Simulation summary

* cubic Ge (Fd3̄m, cubic), Pb replacing Ge at a full screw dislocation, Burgers vector 1/2⟨110⟩, line along ⟨110⟩, core structure: glide set, reconstructed with a double period, one defect per 16.1 Å of line: r2SCAN meta-GGA nearest-neighbor distance of Pb at the dislocation core, charge state 0 2.66 Å, net atomic charge of Pb at the dislocation core from Löwdin population analysis, charge state 0 0.17 e, distance of the lowest-energy site from the dislocation core centre, charge state 0 2.9 Å, Voronoi excess volume, before segregation, of its most favourable core site at charge 0 5.4 %